{"compound": "hydroxylated monoclinic HfO2(-111), with 2.3 terminal OH, 2.3 bridging OH and 2.3 H2O per nm²", "system": "surface O atom (bonded to 2 Hf, and to Hf of the adsorbate; 1.0 Å below the adsorbate-free surface's top heavy atom) beside reacted Hf(NMe2)4 (split into C6H19HfN3 (with H from the slab, on Hf and O) and C2H7N (with H from the slab, with no bond to the surface)), coverage 0.76 per nm²", "method": "r2SCAN on r2SCAN+rVV10 geometries", "remark": "other products may be lower", "Bader effective charge of oxygen in the ground state [e]": -1.28, "Bader atomic charge q(O) in the core-hole final state, hole charge counted [e]": -0.78}